Computed values

Crystal	Case	Theory	Remark	Result
Si(100)-(2×1), with one Cl on each dimer atom	etch step (*Ge)(*Si)(*SiCl)SiCl + HCl(g) → (*Si)(*SiCl)SiCl2 + *GeH (HCl breaking the Si-Ge back bond; Ge in place of one of the site's Si neighbours), 1.18 nm² cell	RPBE//r2SCAN+rVV10	r2SCAN+rVV10 missed its lab check on barriers	ΔE‡ relative to the adsorbed reactants 2.23 eV; transition-state energy relative to the separated reactants 2.30 eV; reverse barrier 1.20 eV; largest energy rise from any state to a later one on the reaction profile (overall barrier) 2.30 eV
α-cristobalite SiO2(101) slab terminated by 4.9 single Si–OH groups per nm² of surface	etch step (*O)Si(OH)3 + HF(g) → *OH + SiF(OH)3(g) (HF breaking the last Si-O back bond; once the site has reacted with 2 H2O), 1.63 nm² slab model	HSE06-D3(BJ)//r2SCAN+rVV10	r2SCAN+rVV10 missed its lab check on barriers	ΔE‡ relative to the adsorbed reactants 1.61 eV; transition-state energy relative to the separated reactants 0.90 eV; activation energy of the reverse reaction starting from the adsorbed products 1.70 eV
chlorinated α-Al2O3(0001), with 5.1 terminal Cl and 5.1 bridging OH per nm²	etch step *AlCl + *OH + HCl(g) → *AlCl-Cl + H2O(g) (HCl turning OH into H2O), A = 1.37 nm² per surface cell	HSE06-D3(BJ)//r2SCAN+rVV10	not checked against measurements	intrinsic barrier from the adsorbed state 1.42 eV; transition-state energy relative to the separated reactants 1.21 eV
(0001) surface of β-Si3N4 terminated by F (6.0 nm⁻²) and NH (6.0 nm⁻²)	etch step (*N)2(*NH)SiF + HF(g) + NH3(g) → (*N)2SiF2···*NH2 + NH3(g) (HF adding across the Si-N back bond (to *NH), with NH3 as the proton's relay), 1.50 nm² slab model	HSE06-D3(BJ)//r2SCAN+rVV10 with a CCSD(T) cluster correction	r2SCAN+rVV10 missed its lab check on barriers	ΔE‡ relative to the adsorbed reactants 1.30 eV; transition-state energy relative to the separated reactants 0.29 eV; activation energy of the reverse reaction starting from the adsorbed products 0.41 eV; effective activation energy E_a,eff (largest rise from any state to any subsequent state, desorption included) 1.35 eV
H-covered Si(001)-2×1, strained by +3.0% in its plane	reaction Ge (second layer) + Si (top layer) → Ge (top layer) + Si (second layer) (direct exchange between the top two layers; the two bonded atoms swap places directly, with no adatom or vacancy to help), 2.51 nm² cell	RPBE//r2SCAN+rVV10	not checked against measurements	activation barrier 3.34 eV; reverse barrier 3.23 eV
TiN(100) (clean surface)	reaction butanal → C4H8O* (in which its C bonds to the surface's N), slab cell with a surface area of 1.16 nm²	optB88-vdW//r2SCAN+rVV10	r2SCAN+rVV10 missed its lab check on barriers; the path was followed in a higher electronic state	transition-state energy relative to the adsorbed state 0.68 eV; transition-state energy relative to the separated reactants -0.71 eV